DFT results

We ran GFN1-xTB (tight binding) on Pt2SSe3 in P2/m (remark: doubtful: this method may have relaxed the cell to another structure than the given one) and found that its atomic volume is 18.6 Å³ per atom.